DFT results

reaction SiH3Cl* → SiH2Cl* + H* on Si-terminated MnP-type RhSi(011) (axes b < a < c) precovered with 4.4 PF3 per nm², 1.58 nm² cell by rev-vdW-DF2 => stretched Si-H bond length in the TS geometry (bond breaking) 1.73 Å, modulus of the imaginary harmonic frequency of the transition structure on a rigid slab 21 cm^-1, net atomic Bader charges summed over the adsorbate in the transition state 0.10 e, ZPE difference between transition state and initial state -0.02 eV
reaction Si2H6(a) + Cl(a) → SiH3SiH2(a) + HCl(a) on Si-terminated (112) tetragonal MoSi2 precovered to 4.8 Cl per nm², 1.24 nm² cell by rev-vdW-DF2 (remark: the surface itself rearranges; the layer rearranges into a higher form than its reference, and a lower one may exist) => stretched Si-H bond length in the TS geometry (bond breaking) 1.82 Å, forming H-Cl bond distance at the TS 1.68 Å, modulus of the imaginary harmonic frequency of the transition structure on a rigid slab 811 cm^-1, net atomic Bader charges summed over the adsorbate in the transition state -0.24 e, ZPE difference between transition state and initial state -0.12 eV
SiH3N(CH3)2* → SiH2N(CH3)2* + H* on CsCl-type RuSi(110), Ru/Si termination, 2.1 C(CH2)3 per nm² precoverage, 0.97 nm² cell, tmm: trimethylenemethane by rev-vdW-DF2 => stretched Si-H bond length in the TS geometry (bond breaking) 3.27 Å, modulus of the imaginary harmonic frequency of the transition structure on a rigid slab 514 cm^-1, net atomic Bader charges summed over the adsorbate in the transition state -0.07 e, ZPE difference between transition state and initial state -0.07 eV